Computed values

We ran GGA-PBEsol on the ordered MnP0.5As0.5 (010) surface (Pmc21, orthorhombic) (t_film = 5.9 Å) and found that its vacuum work function is 3.8 eV.

When Mg-site Cu in ordered Mg0.5Cd0.5O (P-4m2, tetragonal) (sublattice concentration 1/8) is calculated with GGA-PBEsol, the lattice parameter a is 3.424 Å, the cell length c is 4.731 Å, the mean dopant-site bond length (CN = 4) is 1.979 Å and the ΔV_atom/V_atom is -0.466 %.

We ran HSEsol on a freestanding sheet of strontium bismuth oxide SrBi2O4 and found that its conduction band minimum below the vacuum level is 1.8 eV.

We ran HSE06@PBE on the zinc-blende Si0.5Sn0.5 (110) surface (H-capped slab of thickness 10.7 Å) and found that its IP is 4.8 eV.

When Ga substituting for Si (next to 2 Al, 2 Si and 8 Ti) in Ti4AlSi3 (I4/mmm) (1 in 12) is calculated with rev-vdW-DF2 (remark: doubtful: it includes the strain energy of another functional's geometry), the substitutional energy is 0.1 eV.

We ran GGA-PBEsol on ordered Cd0.2Zn0.8S0.8Se0.2 (R3m, rhombohedral) and found that its electron effective mass m* is 0.14 mₑ.

We ran r²SCAN on C-site B in Zr2CN (R-3m, rhombohedral) (sublattice concentration 1/8) and found that its mean density of states in a window of roughly ±0.4 eV centred on E_F is 0.254 states/eV per atom.

We ran revTPSS on a freestanding sheet of Al4P3N (remark: doubtful: it includes the strain energy of another functional's geometry) and found that its mixing energy relative to isostructural AlN and AlP sheets is 109.1 meV/atom.

We ran GGA-PBEsol on the (010) surface of CdZnO2 (Pmc21) (18.0 Å film) and found that its IP is 5.6 eV.

As measured, the (001) surface of Al (Fm-3m) has a work function of 4.41 eV (fcc, (001) face). We ran LDA on the face-centered cubic Al (001) surface (t_film = 6.1 Å) and found that its vacuum work function is 4.4 eV.

We ran GGA-PBEsol on the Ti4CN3 (11-20) surface (R-3m, rhombohedral) (t_film = 4.5 Å) and found that its vacuum work function is 3.6 eV.

We ran LDA on a freestanding sheet of BP (P63/mmc, hexagonal) (thickness of 3 layers) and found that its cleaving energy is 0.2 J/m².

When Bi-site Sn in CdGeBi2 (P-4m2, tetragonal) (doped with 25% tin) is calculated with SCAN, the mean density of states in a window of roughly ±0.4 eV centred on E_F is 0.408 states/eV per atom.

When ordered In0.5Ga0.5P0.5Sb0.5 (P3m1, trigonal) is calculated with SevenNet-0 (machine-learned potential), the V/N is 28 Å3/atom.

In experiments on bulk GeO2 (rutile, P42/mnm), the band gap is 4.68 eV. When the rutile GeO2 (001) surface (t_film = 7.2 Å) is calculated with PBE0@PBE, the calculated band gap is 3.0 eV.

We ran GGA-PBE on the Al6AsP2Sb3 (010) surface (Cm, monoclinic) (t_film = 12.4 Å) and found that its conduction band minimum below the vacuum level is 4.1 eV.

When the Rh-Ni compound Rh3Ni2 (C2/m, monoclinic) is calculated with MACE-MPA-0 (machine-learned potential), the G_VRH is 107.0 GPa and the Hill-averaged Young's modulus is 279.2 GPa.

We ran revPBE+D3(BJ) on the (100) surface of SrAg2As2 (P4/nmm) (6.6 Å film) and found that its surface energy is 1.2 J/m².

We ran PET-MAD-S 1.6 (machine-learned potential) on Mg-site Bi (next to 2 P and 2 Se) in Mg4P2Se (P4/mmm, tetragonal) (sublattice concentration 1/16) and found that its substitutional energy is 1.1 eV.

When the (010) facet of lanthanum yttrium oxide LaYO3 (C2/m, monoclinic) (t_film = 7.6 Å) is calculated with GGA-PBE, the calculated minimum vertical band gap is 2.836 eV.

When neutral antisite Nb on the Hf sublattice in hafnium niobium nitride Hf2NbN3 (Immm, orthorhombic) (simulation box of 30 atoms) is calculated with GGA-PBE, the mean density of states in a window of roughly ±0.4 eV centred on E_F is 0.312 states/eV per atom.

When the ordered Ga0.5Al0.5P0.75As0.25 (010) surface (Cm, monoclinic) (t_film = 7.9 Å) is calculated with r²SCAN, the nearest-neighbor distance averaged over all atoms is 2.343 Å, the film thickness (nucleus to nucleus) is 6.476 Å and the minimum atomic pair distance r_min is 2.314 Å.

When ordered ZrSi0.5Ge0.5 (Pmn21, orthorhombic) is calculated with PET-MAD-S 1.6 (machine-learned potential) (remark: without LO-TO splitting), the highest phonon wavenumber at q = 0 (without LO–TO splitting) is 329 cm^-1.

When the SnPbSTe (010) surface (Cm, monoclinic) (t_film = 4.4 Å) is calculated with WC, the IP is 4.7 eV.

When SnSe2 (phase not stated) is measured, the smallest direct gap is 1.97 eV (single crystal, 77 K, allowed direct transitions, n-type, optical absorption). When a sheet of 4H-SnSe2 (P63mc) (5 layers) is calculated with LDA (VWN), the calculated minimum vertical band gap is 0.513 eV.

We ran GGA-PBEsol on a neutral missing Se atom in a sheet of gallium selenide GaSe (simulation box of 36 atoms) and found that its conduction band minimum below the vacuum level is 4.7 eV.

When Si3Ge2C (Pm, monoclinic) is calculated with GFN1-xTB (tight binding), the mean density of states in a window of roughly ±0.4 eV centred on E_F is 0.159 states/eV per atom and the enthalpy of mixing ΔH_mix from the Pm end members SiGe and SiC is 94.90 meV/atom.

When the barium zirconium titanium oxide Ba3Zr2TiO9 (P-3m1, trigonal) is calculated with MACE-MPA-0+D3(BJ) (machine-learned potential), the V/N is 14 Å3/atom.

When ordered SnS1.5Te0.5 (R-3m, rhombohedral) is calculated with GGA-PBEsol, the G_VRH is 19.67 GPa, the Hill-averaged Young's modulus is 50.21 GPa, the elastic constant C11 is 59.15 GPa, the elastic constant C12 is 24.26 GPa, the elastic constant C13 is 23.15 GPa and the elastic constant C33 is 80.52 GPa.

We ran Tersoff (force field) on SiC7 (P-43m, cubic) and found that its V/N is 7 Å3/atom.

When the (11-20) facet of Co-Pd compound CoPd (P-6m2, hexagonal) (t_film = 6.6 Å) is calculated with GGA-PBEsol, the surface energy is 2.1 J/m².

When SnSi5Ge6 (Cm, monoclinic) is calculated with GGA-PBEsol, the V/N is 22 Å3/atom.